Calculated properties

When the reaction Si3H8(g) + H* → Si2H5* + SiH4(g) (exchange with a surface group; the molecule's Si atom gives one of its own H atoms to the leaving group, and takes the surface's) at a surface Si atom on H-Si(111) surface (1.15 nm² cell) is calculated with transition-state theory on HSE06-D3(BJ)//r²SCAN+rVV10 with a ωB97M-V cluster correction (remark: not checked against measurements), the log_10 r for barrier crossing from the gas phase (r in s⁻¹ per unoccupied site, p = 1 Torr, T = 400 °C) is -8.2, the log_10 r for barrier crossing from the gas phase (r in s⁻¹ per unoccupied site, p = 1 Torr, T = 600 °C) is -6.0, the log_10 r for barrier crossing from the gas phase (r in s⁻¹ per unoccupied site, p = 1 Torr, T = 800 °C) is -4.5, the log_10 r for barrier crossing from the gas phase (r in s⁻¹ per unoccupied site, p = 1 Torr, T = 1000 °C) is -3.5, the common logarithm of the rate coefficient in s⁻¹ for reaction from the adsorbed state at T = 400 °C is -0.2 and the common logarithm of the rate coefficient in s⁻¹ for reaction from the adsorbed state at T = 600 °C is 2.6.
We ran transition-state theory on ωB97M-V//r²SCAN+rVV10 on the reaction OH* + NH3 → NH2* + H2O (surface group's replacement) on hydroxylated anatase TiO₂(001) (4.7 terminal OH nm⁻²) (1.28 nm² cell) (remark: not checked against measurements; a barrierless path may exist; the barrier may be largely the molecule's release from another site; the products lie above the transition state) and found that its lg(r/s⁻¹) per free surface site, gas → TS, 1 Torr, 100 °C is -3.2, its lg(r/s⁻¹) per free surface site, gas → TS, 1 Torr, 200 °C is -2.0, its lg(r/s⁻¹) per free surface site, gas → TS, 1 Torr, 300 °C is -1.3, its lg(r/s⁻¹) per free surface site, gas → TS, 1 Torr, 400 °C is -0.7, its log10 of the rate coefficient in s⁻¹ for crossing the barrier out of the adsorbed state at 100 °C is -2.3 and its log10 of the rate coefficient in s⁻¹ for crossing the barrier out of the adsorbed state at 200 °C is 0.9.
We ran transition-state theory on RPBE//r²SCAN+rVV10 on the etch step (*Ge)(*GeH)2GeH + H2(g) → (*GeH)2GeH2 + *GeH (H2 breaking the Ge-Ge back bond) on H-terminated Ge(110) (one H per surface Ge atom) (1.36 nm² cell) (remark: r2SCAN+rVV10 missed its lab check on barriers) and found that its common logarithm of the rate in s⁻¹ per empty site for crossing the barrier from the gas at 1 Torr and 25 °C is -36.4, its common logarithm of the rate in s⁻¹ per empty site for crossing the barrier from the gas at 1 Torr and 250 °C is -18.6 and its common logarithm of the rate in s⁻¹ per empty site for crossing the barrier from the gas at 1 Torr and 600 °C is -9.2.
When the etch step (*O)SiF3 + Cl2(g) → *OCl + SiClF3(g) (Cl2 breaking the last Si-O back bond; once the site has reacted with 2 HF) on α-cristobalite SiO₂(101) with 4.9 × 10¹⁴ NH₂ cm⁻² (1.63 nm² cell) is calculated with transition-state theory on RPBE//r²SCAN+rVV10 (remark: r2SCAN+rVV10 missed its lab check on barriers; a lower path may exist; the surface is metastable, as it has a lower form), the common logarithm of the rate in s⁻¹ per empty site for crossing the barrier from the gas at 1 Torr and 25 °C is -49.2, the common logarithm of the rate in s⁻¹ per empty site for crossing the barrier from the gas at 1 Torr and 250 °C is -27.3, the common logarithm of the rate in s⁻¹ per empty site for crossing the barrier from the gas at 1 Torr and 600 °C is -15.5 and the common logarithm of the rate coefficient in s⁻¹ for crossing the barrier from the adsorbed state at 25 °C is -40.4.
We ran transition-state theory on HSE06-D3(BJ)//r²SCAN+rVV10 with a CCSD(T) cluster correction on the reaction N-SiH2(NEt2)* + NH2 → N-SiH2(NEtCHMe)* + NH3 (hydrogen abstraction by a radical; following N-H* + SiH2(NEt2)2 → N-SiH2(NEt2)* + HNEt2; the grafted Si is bonded to one NH of the surface) on β-Si₃N₄(0001) surface with 6.0 NH₂/nm² and 6.0 NH/nm² (1.50 nm² cell) (remark: not checked against measurements) and found that its log_10 r for barrier crossing from the gas phase (r in s⁻¹ per unoccupied site, p = 1 Torr, T = 100 °C) is 0.6, its log_10 r for barrier crossing from the gas phase (r in s⁻¹ per unoccupied site, p = 1 Torr, T = 200 °C) is 1.3, its log_10 r for barrier crossing from the gas phase (r in s⁻¹ per unoccupied site, p = 1 Torr, T = 300 °C) is 1.8 and its log_10 r for barrier crossing from the gas phase (r in s⁻¹ per unoccupied site, p = 1 Torr, T = 400 °C) is 2.1.
We ran transition-state theory on r²SCAN+rVV10 on the etch step F2(g) → F (on a further Ge) + F (on the site's neighbour Si and a further Ge), with the surface's Si-Ge parted (the first reaction of F2 near the Si-Si back bond of (*Si)2SiF2; once the site has reacted with 1 F2) on (100) surface of Si₀.₅Ge₀.₅ in the 2×1 reconstruction with one F at each end of every dimer (near the site: one Si that starts bonded to Si at 2.33, Ge at 2.39, Ge at 2.39 and Ge at 2.40 Å, 1.22 nm² cell) (remark: this method missed its lab check on barriers; another bond may react more easily; one random arrangement of the alloy) and found that its common logarithm of the rate in s⁻¹ per empty site for crossing the barrier from the gas at 1 Torr and 250 °C is 4.5, its common logarithm of the rate in s⁻¹ per empty site for crossing the barrier from the gas at 1 Torr and 600 °C is 4.2, its common logarithm of the rate coefficient in s⁻¹ for crossing the barrier from the adsorbed state at 25 °C is 11.7 and its common logarithm of the rate coefficient in s⁻¹ for crossing the barrier from the adsorbed state at 250 °C is 12.1.
When the reaction H2O(g) → OH* + H* (dissociative adsorption; OH goes to the Ga atom and H to the As atom) at two top atoms that face each other across a trough (bare Ga and bare As) on clean (110) face of GaAs (1.35 nm² cell) is calculated with transition-state theory on ωB97M-V//r²SCAN+rVV10 (remark: r2SCAN+rVV10 missed its lab check on barriers), the lg(r/s⁻¹) per free surface site, gas → TS, 1 Torr, 400 °C is 1.4, the lg(r/s⁻¹) per free surface site, gas → TS, 1 Torr, 550 °C is 1.6, the lg(r/s⁻¹) per free surface site, gas → TS, 1 Torr, 700 °C is 1.8, the log10 of the rate coefficient in s⁻¹ for crossing the barrier out of the adsorbed state at 400 °C is 5.5, the log10 of the rate coefficient in s⁻¹ for crossing the barrier out of the adsorbed state at 550 °C is 6.9 and the log10 of the rate coefficient in s⁻¹ for crossing the barrier out of the adsorbed state at 700 °C is 7.8.
We ran transition-state theory on RPBE//r²SCAN+rVV10 on the reaction NH3(g) → NH2* + H* (dissociative adsorption; NH2 goes to the In atom and H to the N atom) at two bonded surface atoms (bare In and bare N) on clean InN(11-20) (1.40 nm² cell) (remark: r2SCAN+rVV10 missed its lab check on barriers) and found that its lg(r/s⁻¹) per free surface site, gas → TS, 1 Torr, 400 °C is 0.9, its lg(r/s⁻¹) per free surface site, gas → TS, 1 Torr, 550 °C is 1.3, its lg(r/s⁻¹) per free surface site, gas → TS, 1 Torr, 700 °C is 1.5, its log10 of the rate coefficient in s⁻¹ for crossing the barrier out of the adsorbed state at 400 °C is 5.7, its log10 of the rate coefficient in s⁻¹ for crossing the barrier out of the adsorbed state at 550 °C is 7.2 and its log10 of the rate coefficient in s⁻¹ for crossing the barrier out of the adsorbed state at 700 °C is 8.1.